First-principles data

compound & symmetry & method & result \\
\hline
Sc6RhSe2 & P-62m & r²SCAN & main component V$_{zz}$ of the EFG tensor at Rh 13.0 ×10²¹ V/m²; η$_{Q}$(Rh) 0.00; main component V$_{zz}$ of the EFG tensor at Se -4.91 ×10²¹ V/m²; η$_{Q}$(Se) 0.00 \\
Cs2PoO3 & P-3 & r2SCAN+rVV10 & main component V$_{zz}$ of the EFG tensor at Po -63.4 ×10²¹ V/m²; η$_{Q}$(Po) 0.00; main component V$_{zz}$ of the EFG tensor at O 11.3 ×10²¹ V/m²; η$_{Q}$(O) 0.11; modulus of the oxygen nuclear quadrupole coupling e²Qq/h 6.97 MHz; highest zero-field quadrupole resonance frequency of the O nuclei 2.09 MHz \\
ZrNiAl$_{3}$ & Pnma & r²SCAN & main component V$_{zz}$ of the EFG tensor at Zr 3.86 ×10²¹ V/m²; η$_{Q}$(Zr) 0.29; modulus of the zirconium nuclear quadrupole coupling e²Qq/h 16.4 MHz; highest zero-field quadrupole resonance frequency of the Zr nuclei 4.86 MHz; main component V$_{zz}$ of the EFG tensor at Ni 2.79 ×10²¹ V/m²; η$_{Q}$(Ni) 0.20 \\
CsCuCl3 & C2/c & r2SCAN+U+rVV10 & main component V$_{zz}$ of the EFG tensor at Cs 5.55 ×10²¹ V/m²; η$_{Q}$(Cs) 0.02; modulus of the cesium nuclear quadrupole coupling e²Qq/h 0.460 MHz; highest zero-field quadrupole resonance frequency of the Cs nuclei 0.099 MHz; main component V$_{zz}$ of the EFG tensor at Cu -16.4 ×10²¹ V/m²; η$_{Q}$(Cu) 0.30 \\